According to vdW-DF-cx, orthorhombic SrPoO$_{3}$ (space group No. 74) has a formation energy of -1.9 eV/atom. At the r2SCAN level, hexagonal thorium tin oxide Th$_{5}$Sn$_{3}$O (space group No. 193) shows a shear modulus of 42 GPa and a Young's modulus of 109 GPa. According to PBEsol, orthorhombic copper telluride CuTe$_{2}$ (space group No. 44) has a volume of 29 Å³/atom. At the r2SCAN level, MgBeSi2As4 (space group I-42m) shows a bulk modulus of 74 GPa. At the Boltzmann equation in r²SCAN level, trigonal Ga$_{3}$ZnON$_{3}$ (space group No. 156) (temperature: 300, grain: 20) shows a mean lattice thermal conductivity at 300 K by the Boltzmann equation in r2SCAN of 78.38 W/(m K), a lattice thermal conductivity in its worst direction at 300 K by the Boltzmann equation in r2SCAN of 59.92 W/(m K), a ratio of the best direction's lattice thermal conductivity to the worst's at 300 K by the Boltzmann equation in r2SCAN of 1.46, a mean width of the phonons, as a share of their frequency, at 300 K by the Boltzmann equation in r2SCAN of 0.55 %, a share of the lattice thermal conductivity that is tunnelling between modes at 300 K by the Boltzmann equation in r2SCAN of 0.12 % and a mean lattice thermal conductivity in r2SCAN at 300 K in grains of 20 nm of 11.5 W/(m K). According to r²SCAN+U, orthorhombic copper indium oxide Cu$_{2}$In$_{2}$O$_{5}$ (space group No. 33) has a bulk modulus of 146 GPa. At the anisotropic Eliashberg theory in r²SCAN level, monoclinic barium carbide BaC (space group No. 12) shows a superconducting temperature by anisotropic Eliashberg theory in r2SCAN of 0.0 K. At the r²SCAN+rVV10 level, rhombohedral Rb$_{2}$HTeI (space group No. 160) shows a formation energy of -1.1 eV/atom. At the AMSET (on r²SCAN's bands) level, monoclinic Zn$_{6}$Ge$_{5}$SiAs$_{12}$ (space group No. 5) shows a mobility of electrons in the photodiode of 10256.7 cm²/(V s) and a mobility of holes in the photodiode of 674.7 cm²/(V s). At the HSE06+D3 level, trigonal In$_{2}$SrSbAs (space group No. 164) shows a formation energy of -0.6 eV/atom. At the r²SCAN+U level, monoclinic VTi$_{2}$Ni$_{4}$Cu$_{7}$O$_{14}$ (space group No. 12) shows a volume of 11 Å³/atom. According to r2SCAN, IrB (space group F-43m) has a formation energy of 0.0 eV/atom.